DFT results

tetragonal Hg2Mg2Se5Zn (I-4m2) by PET-MAD-S 1.6 (machine-learned potential) => lowest optical phonon frequency at Γ (imaginary shown as negative) 20.53 1/cm
tetragonal Ba2CdMg4Ni2Zn (P4mm) by DFT (PBEsol) => lowest optical phonon frequency at Γ (imaginary shown as negative) 26.93 1/cm
trigonal MnO6SeSr (P312) by r2SCAN meta-GGA => lowest optical phonon frequency at Γ (imaginary shown as negative) 128.9 1/cm
Co2CuAl (P4/mmm) by EAM (force field) => lowest optical phonon frequency at Γ (imaginary shown as negative) 161.3 1/cm
AlB2-type B2Cr by r2SCAN meta-GGA (remark: doubtful) => lowest optical phonon frequency at Γ (imaginary shown as negative) 426.0 1/cm
cubic Al2In6O (Fm-3m) by r2SCAN meta-GGA => lowest optical phonon frequency at Γ (imaginary shown as negative) -44.66 1/cm
alpha-Hf by PET-OMat-S (machine-learned potential) => lowest optical phonon frequency at Γ (imaginary shown as negative) 73.17 1/cm
orthorhombic Pd4PtRuSi3 (Amm2) by DFT (PBEsol) => lowest optical phonon frequency at Γ (imaginary shown as negative) 64.62 1/cm
cubic GaPtSr (P213) by MACE-MPA-0 (machine-learned potential) => lowest optical phonon frequency at Γ (imaginary shown as negative) 44.66 1/cm
tetragonal CaGePt2Si (P4/nmm) by DFT (PBEsol) => lowest optical phonon frequency at Γ (imaginary shown as negative) 53.24 1/cm
MoNi3 (P63/mmc) by PET-OMat-S (machine-learned potential) => lowest optical phonon frequency at Γ (imaginary shown as negative) 121.2 1/cm
hexagonal BaSn5 (P6/mmm) by DFT (PBEsol) => lowest optical phonon frequency at Γ (imaginary shown as negative) 34.92 1/cm
Ce2NiRh5B2 (I4/mmm) by MACE-MPA-0 (machine-learned potential) => lowest optical phonon frequency at Γ (imaginary shown as negative) 48.23 1/cm
rhombohedral O3SiZn (R32), -1% biaxial strain in the (0001) plane by DFT (PBEsol) => lowest optical phonon frequency at Γ (imaginary shown as negative) 93.98 1/cm, mean clamped-ion dielectric constant 3.866, orientationally averaged refractive index in the long-wavelength limit 1.966, double refraction (n_e − n_o) -0.039 [expt.: unstrained O3SiZn (amorphous): refractive index = 1.65 (at 589 nm)]
tetragonal BiBr2Ca3Cl (P4/mmm) by DFT (PBEsol) => lowest optical phonon frequency at Γ (imaginary shown as negative) -25.60 1/cm
tetragonal AgGdOS (P4/nmm) by HSE06 hybrid DFT => lowest optical phonon frequency at Γ (imaginary shown as negative) 29.76 1/cm
orthorhombic AsCrOSi (Pmma) by PET-OMat-S (machine-learned potential) => lowest optical phonon frequency at Γ (imaginary shown as negative) -169.3 1/cm
monoclinic F8IO2Sb (P21/c), at 8 GPa by PET-MAD-S 1.6+D3(BJ) (machine-learned potential) => lowest optical phonon frequency at Γ (imaginary shown as negative) 71.16 1/cm
orthorhombic Cd3Ni6TaV2 (Cmmm) by PET-OMat-S (machine-learned potential) => lowest optical phonon frequency at Γ (imaginary shown as negative) 77.34 1/cm
monoclinic ordered LaAl0.75In0.25 (C2/m) by DFT (PBEsol) => lowest optical phonon frequency at Γ (imaginary shown as negative) 59.63 1/cm
rhombohedral AgCu2In2Pd3 (R3m) by SevenNet-0 (machine-learned potential) => lowest optical phonon frequency at Γ (imaginary shown as negative) 34.79 1/cm
monoclinic ScSe4Tl2Y (P2/m) by DFT (PBEsol) => lowest optical phonon frequency at Γ (imaginary shown as negative) 33.51 1/cm
orthorhombic PtTa (Pmma) by PET-OMat-S (machine-learned potential) => lowest optical phonon frequency at Γ (imaginary shown as negative) 62.17 1/cm
tetragonal CaGe2Mg2 (I4/mmm) by DFT (PBEsol) => lowest optical phonon frequency at Γ (imaginary shown as negative) 82.95 1/cm